When monoclinic AgCuFeF₆ [C2/c] is calculated with r2SCAN+U, the √⟨u_a²⟩ of Fe at 298 K is 0.108 angstrom, the u_rms(Fe) along b at 298 K is 0.104 angstrom, the rms thermal displacement of Fe atoms parallel to c at 298 K is 0.138 angstrom, the √⟨u_a²⟩ of F at 298 K is 0.144 angstrom, the u_rms(F) along b at 298 K is 0.140 angstrom and the rms thermal displacement of F atoms parallel to c at 298 K is 0.164 angstrom.
When tetragonal SrCa₂SbN [P4/mmm] is calculated with DFT-r2SCAN, the rms thermal displacement of Sr atoms parallel to c at 298 K is 0.075 angstrom, the rms displacement of Sr perpendicular to c at 298 K is 0.101 angstrom, the rms thermal displacement of Ca atoms parallel to c at 298 K is 0.119 angstrom, the rms displacement of Ca perpendicular to c at 298 K is 0.103 angstrom, the rms thermal displacement of Sb atoms parallel to c at 298 K is 0.107 angstrom and the rms displacement of Sb perpendicular to c at 298 K is 0.089 angstrom.